DFT results

1. bare (110)-oriented molybdenum surface, surface Mo atom (bonded to 10 Mo, and to Ga and Cl of the adsorbate; 0.1 Å above the adsorbate-free surface's top heavy atom) beside reacted GaCl3 (split into Ga (on Mo) and 3 × Cl (on Mo)), coverage 0.89 per nm²: r2SCAN on r2SCAN+rVV10 geometries (remark: other products may be lower) Bader charge of Mo (ground state) 0.12 e, Bader charge of Mo (with the core hole, counting its charge) -0.32 e